Computed values

Compound	Space group	System	Method	Remark	Surface energy [J m⁻²]
fcc scandium(100)	-	-	r2SCAN meta-GGA	-	1.2
laihunite (Fe₃Si₂O₈)	-	(10-2) face	r2SCAN meta-GGA	perhaps lowered by a distortion	0.8
Na₂CuTaSe₄(001)	C2/c, no. 15	-	r2SCAN meta-GGA	-	0.1
Bi₂In₂Se₅(10-14)	P-3m1, no. 164	-	r2SCAN+rVV10	-	0.5